Computed values

SnNiSb2 (R3m) by LDA => atomic volume 27 Å^3/atom
AlGaSc2N4 (P3m1) by PBEsol => atomic volume 13 Å^3/atom